1. amorphous InGaZnO4 (cooled at 3 K/ps), In atom (with a share of the trapped electrons; neighbours O at 2.15, 2.21, 2.22, 2.28 and 2.59 Å; nearest metal In at 2.96 Å; 1.9 Å from the defect) at an O vacancy (charge 0; the missing O was bonded to 2 In and 1 Zn; nearest metals In at 1.8 Å, In at 1.9 Å, Zn at 2.0 Å, Ga at 3.0 Å and Zn at 3.4 Å): HSE06 ΔSCF on r2SCAN geometries (remark: not checked against measurements; a learned potential made the glass) core-level In 3d binding-energy shift (relative to its element's mean in the defect-free film) -0.16 eV